First-principles data

When the reaction SiH2(g) + H* → SiH3* (insertion in a surface bond) at a surface Si atom on H/Si(001)-(2×1) with one subsurface C atom under the active site (2.36 nm² surface cell) is calculated with r2SCAN+rVV10 (remark: not checked against measurements; no saddle was found), the activation energy from the start of the reaction path is 0.00 eV.
When a pair of neutral Ar and Re atoms in vacuum (energies in the center-of-mass system, classical scattering by the repulsive branch of the lowest state identified) is calculated with scalar-relativistic MP2 (remark: not checked against measurements), the transport cross section at 100 eV is 4.22 Å², the transport cross section at 300 eV is 2.62 Å² and the transport cross section at 1000 eV is 1.42 Å².
When the band of the symmetric Ge-H stretch of GeH3 bonded to Ge (one mode per cell) at the reacting site before the step GeH3* → GeH* + H2(g) (at two bonded surface atoms (Ge-GeH3 and Ge-H)) on otherwise H-covered Ge(110) (1.4 nm² cell) is calculated with DFT (PBEsol), the ω_harm is 2049 cm-1.
We ran LC-ωPBE-D3(BJ)/SMD//B3LYP-D4 on the cleavage of the In–O bond by aqueous OH⁻ in the InF₂(H₂O)-OIn(OH)₂(H₂O) cluster model of In₂O₃ (microsolvated by 3 additional H2O, c(etchant) = 1 mol/L, bond hydrolysis) (remark: this method missed its lab check; includes the metal's uptake of water; the metal may hold too few waters; forms with a further bridge, which can be much lower, were left out) and found that its G(reactant complex) − G(separated reactants) at 25 °C is -80.7 kJ mol⁻¹, its Gibbs energy of the activated complex for indium–oxygen bond rupture minus that of the isolated reactants at 25 °C is -39.5 kJ mol⁻¹ and its ΔG of the product complex vs. separated reactants (25 °C) is -50.5 kJ mol⁻¹.
We ran PBEsol on r2SCAN geometries on one impact of a neutral 6.8 eV Xe atom on clean (111)-oriented platinum surface (target at 0 K, bombarded at 30° to the normal, line of incidence 1.91 and 0.58 Å from two Pt atoms in the top surface plane, when the incident particle experiences the largest force) (remark: not checked against measurements; one trajectory, not a mean) and found that its potential energy V (zero for the slab at rest with the projectile far away) is 2.94 eV.
When a Ni_B center in cubic boron arsenide is calculated with DD-RSH-CAM (remark: this method missed its lab check), the highest thermodynamically stable charge state is 1 e and the lower limit of the stable charge states is -1 e.
When Mo(CH₃C(O)CC(CH₃)O)(acac)* → Mo(acac)* + CH₃C(O)CC(CH₃)O* on the Mo(110) surface (acac: acetylacetonate) is calculated with rev-vdW-DF2 (remark: this method puts whole depositions too far uphill), the energy change of the surface reaction, each species adsorbed on its own is 0.39 eV.
When the reaction MoCl5 → MoCl4* + Cl* at a full inhibitor layer of acetylacetone (enol) (bound by Hacac + OH* → C5H7O2* + H2O; 3.1 per nm²) on a-Ta₂O₅ with an OH site density of 4.7 sites/nm² (1.27 nm² supercell) is calculated with rev-vdW-DF2//r2SCAN+rVV10 (remark: not checked against measurements; a product has no bond to the surface, and might desorb; a surface atom is drawn up, over an unknown barrier; one patch of a glass that a learned potential made; other bonds change too; the slab has a lower form), the adsorbed-product state energy with respect to the isolated reactants is -2.23 eV.
When CH₃C(O)NCH₂* → CH₃C(O)NCH* + H* on Ni(111) is calculated with harmonic transition-state theory on optB88-vdW//rev-vdW-DF2 (remark: the same calculation in rev-vdW-DF2 missed its lab check on barriers), the log10 of the forward rate constant in s⁻¹ at 200 °C is 6.1, the log10 of the forward rate constant in s⁻¹ at 300 °C is 7.4, the log10 of the forward rate constant in s⁻¹ at 400 °C is 8.3, the log10 of the reverse rate constant in s⁻¹ at 300 °C, per site at unit coverages is 7.5 and the log10 of the reaction probability per gas-surface collision at 300 °C is 0.0.
We ran DFT (PBEsol) on rutile TiO2 ((001) film clamped to the lattice of IrO2, space group P42/mnm, the ideal rutile cell's axes a ≤ b) (remark: the same calculation in r2SCAN+rVV10 missed its lab check; r2SCAN+rVV10 missed a lab check of how strain shifts anatase's soft mode; undoped rutile TiO2 comes out much too soft) and found that its soft-mode frequency along the a axis is 127 cm-1, its soft-mode frequency ωs in the b direction is 127 cm-1, its soft-mode frequency (E ∥ c) is 112 cm-1, its soft-mode share of the a-axis lattice permittivity is 0.96, its soft-mode fraction of the ionic dielectric constant along b is 0.96 and its soft-mode fraction of the ionic dielectric constant along c is 1.
We ran PBE0-D3(BJ)//ωB97X-D3(BJ) on gaseous Hf(MeCp)2 (name: bis(methylcyclopentadienyl)hafnium) (remark: not checked against measurements; more diffuse functions might bind the anion more) and found that its negative-ion vertical detachment energy is 0.26 eV.
We ran HSE06-D3(BJ)//r2SCAN+rVV10 on the reaction OH* + EtOH → OEt* + H2O (EtOH = ethanol) on a-SiO₂ with an OH site density of 4.1 sites/nm² (1.45 nm² supercell) (remark: r2SCAN+rVV10 missed its lab check on barriers; a higher saddle may lie on the way; one patch of a glass that a learned potential made; the saddle covers only part of the step; the slab has a lower form) and found that its activation barrier relative to the adsorbed state is 1.50 eV and its ΔETS (vs. separated reactants) is 0.49 eV.